Simulation summary

When the Ta_Hf-H_i associate in monoclinic hafnium dioxide (charge state -1, C1 symmetry) is calculated with PBEsol at r2SCAN's lattice, the d(H–Ta) at the defect is 1.819 Å.